Simulation summary

- monoclinic B4C (tetraboron carbide) (space group Cm), As at an interstitial site: DD-RSH-CAM (remark: the guest may have taken a host atom's site) nearest-neighbour As–B distance, charge state +3 1.89 Å, nearest-neighbour As–B distance, charge state +1 1.87 Å
- BN (space group F-43m), As on N's site: r²SCAN nearest-neighbour As–B distance, charge state +1 1.80 Å, As displacement from the ideal lattice site, charge state +1 0.03 Å, nearest-neighbour As–B distance, charge state 0 1.81 Å, As displacement from the ideal lattice site, charge state 0 0.00 Å